DFT results

crystal & space group & case & functional & remark & result & measured \\
\hline
CaSbAsO₆ & No. 149 & - & PET-OMAD-S+D3(BJ) (machine-learned potential) & - & volume 12 Å³/atom & - \\
Pr₂Fe₃CuB₄ & No. 21 & - & r²SCAN+SOC & - & density of states within about 0.2 eV of the Fermi level 0.581 states/eV per atom; largest spin moment on one atom 1.845 μB; largest orbital moment on one atom, in size 0.432 μB & - \\
Ge₁₃C & No. 119 & - & GGA-PBEsol & without LO-TO splitting & top optical phonon 444 cm-1 & - \\
BaTiO₃ & No. 38 & - & GGA-PBEsol & - & theoretical band gap 2.1 eV & BaTiO3 (P4mm): band gap = 3.1 eV (undoped, approximate) \\
Rb₂GaF₅ & No. 123 & - & AK13 & - & mean electronic relative permittivity 1.815; long-wavelength refractive index (mean over directions) 1.347; birefringence (extraordinary less ordinary index) 0.023 & - \\
In₃AlPNSb₂ & No. 6 & - & HSE06 & - & theoretical band gap 0.0 eV & - \\
LuMn₂Sb₂ & No. 164 & - & vdW-DF2 & - & density of states within about 0.2 eV of the Fermi level 0.894 states/eV per atom; largest spin moment on one atom 3.601 μB & - \\
W₂CrMo₃ & No. 38 & - & PET-OMat-S (machine-learned potential) & - & shear modulus (Hill average) 118.3 GPa; Young's modulus (Hill average) 307.8 GPa; highest zone-centre vibration of the computed cell 272.0 cm⁻¹; energy of mixing from WCr2 and WMo2 in the I4/mmm structure 34.33 meV/atom; Poisson's ratio (Hill average) 0.301; longitudinal speed of sound in a polycrystal 5.690 km/s & - \\
V3Mn2Fe & P4/mmm & - & GGA-PBEsol & - & density of states within about 0.2 eV of the Fermi level 0.817 states/eV per atom; spin polarisation near the Fermi level 35.95 %; shear modulus (Hill average) 110.3 GPa; Young's modulus (Hill average) 289.7 GPa; elastic constant C11 447.1 GPa; elastic constant C12 166.5 GPa & - \\
CaYPd₄Al₂ & No. 187 & - & r²SCAN & - & energy of formation -0.9 eV/atom & - \\
Hf₂N₂S & No. 139 & - & SG4 & - & elastic constant C13 107.1 GPa; elastic constant C33 254.8 GPa; elastic constant C44 7.57 GPa; Poisson's ratio (Hill average) 0.399 & - \\
V₃Se & No. 223 & constrained to the Nb₃Se lattice & HSE06 & without LO-TO splitting & top optical phonon 134 cm-1 & - \\